First-principles data

formula  space group  system  functional  remark  result
tetragonal Hg₈Ge  I4/mmm  constrained to the Au₈Ge lattice  r²SCAN  -  average nearest-neighbor distance 2.884 angstrom; average Hg-site bond length (12 nearest neighbors) 2.925 angstrom
Heusler MnCo₂Si  Fm-3m  under biaxial strain of +1.6% in the (001) plane, other dimensions fixed  PBEsol  -  average nearest-neighbor distance 2.433 angstrom; shortest Si nearest-neighbour distance 2.433 angstrom; first-shell Si bond distance (max.) 2.433 angstrom
triclinic C₈H₆N₂O₂Se₄  P-1  constrained to the C₈H₆N₂O₂S₄ lattice  r²SCAN+D3(BJ)  -  average nearest-neighbor distance 1.318 angstrom; avg. 1NN shell distance (Se site) 1.844 angstrom
orthorhombic Ga₄B₃P₇  Imm2  constrained to the Al₄B₃P₇ lattice  r²SCAN  -  average nearest-neighbor distance 2.112 angstrom; average Ga-site bond length (4 nearest neighbors) 2.329 angstrom
CdBe4S3Te2  Imm2  +2.25% shear strain between [001] and [100]  HSE06  -  average nearest-neighbor distance 2.244 angstrom; shortest Cd nearest-neighbour distance 2.526 angstrom; first-shell Cd bond distance (max.) 2.772 angstrom
tetragonal Zr₃W₂  I4/mmm  constrained to the Ta₃W₂ lattice  r²SCAN  -  average nearest-neighbor distance 2.756 angstrom; avg. 1NN shell distance (Zr site) 2.966 angstrom
TiFe6Ge4Si2  P6/mmm  +3% uniaxial strain along [1-100], other dimensions held  PBEsol  doubtful  average nearest-neighbor distance 2.426 angstrom; shortest Si nearest-neighbour distance 2.362 angstrom; first-shell Si bond distance (max.) 2.376 angstrom
orthorhombic Hf₃Ti₂In₃  Immm  applied [001]–[100] shear of +3.6%  r²SCAN  -  average nearest-neighbor distance 2.950 angstrom; shortest Hf nearest-neighbour distance 2.991 angstrom; first-shell Hf bond distance (max.) 3.261 angstrom
cubic Ru₂₁B₆Sn₂  Fm-3m  constrained to the Co₂₁B₆Sn₂ lattice  r²SCAN  -  average nearest-neighbor distance 2.126 angstrom; avg. 1NN shell distance (Ru site) 2.174 angstrom
tetragonal La₂TaPt₄Si₃  P-4m2  constrained to the Ca₂TaPt₄Si₃ lattice  r²SCAN  -  average nearest-neighbor distance 2.608 angstrom; average La-site bond length (16 nearest neighbors) 3.258 angstrom
CaInBr3  R3m  on the lattice of CaInCl3  HSE06  -  average nearest-neighbor distance 2.806 angstrom; average Br-site bond length (3 nearest neighbors) 2.886 angstrom
CrPd6Zn  P4/mmm  spins up-up-down  PBEsol  -  average nearest-neighbor distance 2.695 angstrom
rhombohedral SrPd₄O₈  R-3m  constrained to the SrNi₄O₈ lattice  r²SCAN  -  average nearest-neighbor distance 2.018 angstrom; average Pd-site bond length (6 nearest neighbors) 2.022 angstrom
monoclinic K₆Na₆BiAs₃  Cm  constrained to the K₆Na₆BiSb₃ lattice  r²SCAN  -  average nearest-neighbor distance 3.285 angstrom; average As-site bond length (11 nearest neighbors) 3.514 angstrom
tetragonal TaNTe  P4/nmm  constrained to the UNTe lattice  rVV10  -  average nearest-neighbor distance 2.539 angstrom; average Ta-site bond length (4 nearest neighbors) 2.152 angstrom
orthorhombic ZrCrSi₄C₆  Pmm2  -3% strain along the [001] axis, no transverse cell relaxation  r²SCAN  -  average nearest-neighbor distance 1.904 angstrom; shortest Cr nearest-neighbour distance 1.888 angstrom; first-shell Cr bond distance (max.) 1.943 angstrom